First-principles data

compound & symmetry & functional & remark & highest magnetic moment on any atom [μB] & magnetization [T] & magnitude of the spin polarisation of the Fermi-level density of states [%] \\
\hline
monoclinic copper hafnium oxide Cu$_{2}$HfO$_{5}$ & P2$_{1}$ & DFT (r2SCAN) & the magnetic order is undecided & 0.55 & 0.00 & 0.00 \\